Calculated properties

1. Zn₂CdS₂Se in P3m1, No. 156, +1.2% (0001) biaxial strain: DFT-PBEsol lattice strain Δd/d0 of the (0001) planes -0.825 %
2. HgCdSSe in R3m, No. 160, -1% (0001) biaxial strain: DFT-PBEsol lattice strain Δd/d0 of the (0001) planes 0.917 %
3. ordered ZnSe₀.₅Te₀.₅ in P3m1, No. 156, +2% (0001) biaxial strain: DFT-PBEsol lattice strain Δd/d0 of the (0001) planes -1.135 %
4. ZnMgNF in P-6m2, No. 187, -2% (0001) biaxial strain: DFT-PBEsol lattice strain Δd/d0 of the (0001) planes 1.087 %
5. 1T-TaSe2 in P-3m1, +1% biaxial strain in the (0001) plane: rev-vdW-DF2 lattice strain Δd/d0 of the (0001) planes -0.618 %
6. ordered In₀.₄Ga₀.₆N in R3m, No. 160, -1.2% (0001) biaxial strain: DFT-PBEsol lattice strain Δd/d0 of the (0001) planes 0.631 %
7. Mo₂WNbS₈ in P3m1, No. 156, -1% (0001) biaxial strain: PBE+D3(BJ) lattice strain Δd/d0 of the (0001) planes 0.300 %
8. WHfN₂ in P-6, No. 174, -2.25% (0001) biaxial strain: DFT-PBE lattice strain Δd/d0 of the (0001) planes 1.194 %
9. Ga4TeSe2S in P3m1, -1.2% biaxial strain in the (0001) plane: PBE+D3(BJ) lattice strain Δd/d0 of the (0001) planes 0.751 %
10. Al₂InScO₆ in R3, No. 146, -1% (0001) biaxial strain: DFT-PBEsol lattice strain Δd/d0 of the (0001) planes 0.784 %
11. β-Si₃N₄, +2.4% (0001) biaxial strain: DFT-PBEsol lattice strain Δd/d0 of the (0001) planes -0.890 %
12. In₃BiO₆ in R3, No. 146, +1% (0001) biaxial strain: DFT-PBEsol lattice strain Δd/d0 of the (0001) planes -1.159 %
13. TiSn2S3Se3 in P3m1, -1.6% biaxial strain in the (0001) plane: r2SCAN+D3(BJ) lattice strain Δd/d0 of the (0001) planes 1.133 %
14. Ca3Ag3SbPAs in P-6, -0.5% biaxial strain in the (0001) plane: DFT-PBEsol lattice strain Δd/d0 of the (0001) planes 0.396 %
15. NbTa₂HfN₄ in P-6m2, No. 187, +2.4% (0001) biaxial strain: DFT-PBEsol lattice strain Δd/d0 of the (0001) planes -1.254 %
16. MoTiN₂ in P6₃/mmc, No. 194, +1% (0001) biaxial strain: DFT-PBEsol lattice strain Δd/d0 of the (0001) planes -0.413 %
17. CaCu5-type Co₅La, -2% (0001) biaxial strain: DFT-PBEsol lattice strain Δd/d0 of the (0001) planes 1.792 %
18. Ba₂H₃NO₆ in P-62m, No. 189, +2.4% (0001) biaxial strain: DFT-PBEsol lattice strain Δd/d0 of the (0001) planes -1.438 %
19. TaMoS2Se2 in P3m1, -0.75% biaxial strain in the (0001) plane: PBE+D3(BJ) lattice strain Δd/d0 of the (0001) planes 0.184 %
20. O3-NiLiO₂, +1.5% (0001) biaxial strain: DFT-PBE lattice strain Δd/d0 of the (0001) planes -0.949 %
21. CuCo in P3m1, No. 156, -1.5% (0001) biaxial strain: DFT-PBE lattice strain Δd/d0 of the (0001) planes 0.889 %
22. tetradymite-type Sb₂SeTe₂, +0.8% (0001) biaxial strain: PBE+D3(BJ) lattice strain Δd/d0 of the (0001) planes -0.896 %
23. nickeline (NiAs), -1% (0001) biaxial strain: DFT-PBEsol lattice strain Δd/d0 of the (0001) planes 0.985 %
24. Nb₄CN₃ in P3m1, No. 156, -0.75% (0001) biaxial strain: DFT-PBE lattice strain Δd/d0 of the (0001) planes 0.609 %